Calculated properties

1. NbCo4Zn in F-43m: r2SCAN DOS at EF 1.14 per eV per atom
2. La8AuZn2 in C2/m: r2SCAN DOS at EF 0.85 per eV per atom
3. Ta2VRu in P4/mmm: r2SCAN DOS at EF 0.48 per eV per atom
4. La6Pt4Bi in Cmcm: r2SCAN DOS at EF 0.59 per eV per atom
5. Co2ZrIn in Fm-3m: r2SCAN DOS at EF 0.28 per eV per atom
6. ordered Mg0.5Zn0.5Mn2S4 in I-4m2: r2SCAN DOS at EF 0.28 per eV per atom
7. ScPd3Si2 in C2/m: r2SCAN DOS at EF 0.51 per eV per atom
8. KMnHfS3 in Cmcm: r2SCAN DOS at EF 0.21 per eV per atom
9. Zr2Te3 in P2_1/m: r2SCAN+rVV10 DOS at EF 0.21 per eV per atom
10. La4IrPd in C2/c: r2SCAN DOS at EF 1.05 per eV per atom
11. CuCoRhF6 in Pc: r2SCAN+U DOS at EF 0.39 per eV per atom
12. CrV2Te4 in C2/m: r2SCAN DOS at EF 0.38 per eV per atom
13. BaAu10Sn in Pmmm: r2SCAN DOS at EF 0.35 per eV per atom
14. Ca3RhGa3Ge2 in P-62m: r2SCAN DOS at EF 0.63 per eV per atom
15. Zr2CO in R-3m: r2SCAN DOS at EF 0.26 per eV per atom
16. IrCu5Zn6 in Cmmm: r2SCAN DOS at EF 0.32 per eV per atom
17. LiRuO2 in Pnnm: r2SCAN DOS at EF 0.39 per eV per atom
18. V6WGe in Pm-3: r2SCAN DOS at EF 0.70 per eV per atom
19. Y3FePd12 in P4/mmm: r2SCAN DOS at EF 0.49 per eV per atom
20. Na3Mn2TiSe6 in C2/m: r2SCAN DOS at EF 0.31 per eV per atom
21. FeB4 in P63/mmc: r2SCAN DOS at EF 0.27 per eV per atom
22. Mg3Pd12Ag in P4/mmm: r2SCAN DOS at EF 0.94 per eV per atom
23. NaPu5Br12 in C2/m: r2SCAN+rVV10 DOS at EF 0.66 per eV per atom
24. MoPd3 in Pmmn: r2SCAN DOS at EF 0.68 per eV per atom